Calculations on Rb<sub>4</sub>BeAsP in P1 with PBEsol yield a Hill shear modulus of 7.40 GPa, an isotropic Young's modulus in the Voigt–Reuss–Hill (VRH) scheme of 19.25 GPa, a maximum phonon frequency at Γ (simulation cell) of 835.1 cm-1, an energy relative to the R3m ordering of 0.185 meV/atom, a ν (Hill average) of 0.301 and a polycrystalline P-wave velocity of 2.941 km s⁻¹. Calculations on C<sub>6</sub>F<sub>4</sub>Cl<sub>2</sub> in P2<sub>1</sub>/c with rVV10 yield a Hill shear modulus of 3.95 GPa, an isotropic Young's modulus in the Voigt–Reuss–Hill (VRH) scheme of 10.64 GPa and a ν (Hill average) of 0.345. With PET-OMat-S (machine-learned potential), we obtain for Nb2Ir3Co3 in P-6m2 a Hill shear modulus of 126.8 GPa, an isotropic Young's modulus in the Voigt–Reuss–Hill (VRH) scheme of 325.5 GPa, a C<sub>11</sub> of 443.6 GPa, a C<sub>12</sub> of 177.0 GPa, a C<sub>13</sub> of 138.5 GPa and a C<sub>33</sub> of 463.5 GPa. With MACE-MPA-0 (machine-learned potential), we obtain for the zirconium tungsten ruthenium silicide Zr<sub>2</sub>WRu<sub>3</sub>Si<sub>3</sub> in Amm2 a Hill shear modulus of 85.88 GPa, an isotropic Young's modulus in the Voigt–Reuss–Hill (VRH) scheme of 228.8 GPa, a ν (Hill average) of 0.332, a polycrystalline P-wave velocity of 6.123 km s⁻¹, a transverse sound velocity v<sub>t</sub> of the polycrystalline aggregate of 3.071 km s⁻¹ and a Debye characteristic temperature from elastic data of 413.3 K. Calculations on Mg<sub>2</sub>TlAl<sub>2</sub> intermetallic in P2/m with PET-MAD-S 1.6 (machine-learned potential) yield a Hill shear modulus of 14.94 GPa, an isotropic Young's modulus in the Voigt–Reuss–Hill (VRH) scheme of 40.46 GPa, a ν (Hill average) of 0.354, a polycrystalline P-wave velocity of 3.667 km s⁻¹, a transverse sound velocity v<sub>t</sub> of the polycrystalline aggregate of 1.745 km s⁻¹ and a Debye characteristic temperature from elastic data of 212.6 K. Calculations on Au2CdSiS3Se in Cm with PET-OMat-S (machine-learned potential) (remark: doubtful: it relaxed to a cell whose proportions differ from the given one's by over 8%) yield a Hill shear modulus of 9.78 GPa, an isotropic Young's modulus in the Voigt–Reuss–Hill (VRH) scheme of 23.88 GPa, a ν (Hill average) of 0.221, a polycrystalline P-wave velocity of 2.152 km s⁻¹, a transverse sound velocity v<sub>t</sub> of the polycrystalline aggregate of 1.288 km s⁻¹ and a Debye characteristic temperature from elastic data of 145.1 K. Calculations on BaO<sub>6</sub>Br<sub>2</sub> in C2/c with PBEsol yield a Hill shear modulus of 14.23 GPa, an isotropic Young's modulus in the Voigt–Reuss–Hill (VRH) scheme of 34.93 GPa, a ν (Hill average) of 0.227, a polycrystalline P-wave velocity of 3.149 km s⁻¹ and a transverse sound velocity v<sub>t</sub> of the polycrystalline aggregate of 1.871 km s⁻¹. With PBEsol, we obtain for the sodium lanthanum copper iodide NaLaCu<sub>2</sub>I<sub>6</sub> in R-3 a Hill shear modulus of 4.88 GPa, an isotropic Young's modulus in the Voigt–Reuss–Hill (VRH) scheme of 13.29 GPa, a ν (Hill average) of 0.362, a polycrystalline P-wave velocity of 2.195 km s⁻¹ and a transverse sound velocity v<sub>t</sub> of the polycrystalline aggregate of 1.022 km s⁻¹.